Calculated properties

Crystal	Space group	observed	Method	Result
α-magnesium chloride	-	cohesive energy = 3.54 eV per atom (heats of formation), density = 2.32 g/cm³ (rhombohedral)	r2SCAN+rVV10	formation energy relative to the convex hull 0.0 meV atom⁻¹; cohesive energy of the solid 3.71 eV per atom; density ρ 2.38 g/cc
Ac2MnScO6	P4/mmm	-	r2SCAN+U	Fermi-level DOS including spin-orbit effects 0.06 per eV per atom
KCmSiS4	P21	-	r2SCAN+rVV10	dNN(Si–S) 2.10 angstrom; Cm–S nearest-neighbor distance 2.82 angstrom; dNN(K–S) 3.20 angstrom
CuTa2Se6	C2/m	-	r2SCAN+rVV10	imaginary part of the dielectric constant due to interband transitions at 3 eV 7.5; imaginary part of the dielectric constant due to interband transitions at 5 eV 12